First-principles data

Task: estimate the rev-vdW-DF2 result for the reaction Ru(cod)* → Ru(cyclo[CCH2CH2CHCHCH2CH2CH])* + H* on Ru(0001) (cod: 1,5-cyclooctadiene) (remark: this method missed its lab check).
Answer: E<sub>a</sub> from the adsorbed reactant 0.21 eV

Task: estimate the rev-vdW-DF2 result for I atom transfer from adsorbed CH<sub>3</sub>I to the Al-terminated θ-CuAl<sub>2</sub>(001) surface, leaving CH<sub>3</sub>* (remark: this method missed its lab check).
Answer: E<sub>a</sub> from the adsorbed reactant 0.58 eV and E<sub>TS</sub> − E(gas-phase reactant) 0.05 eV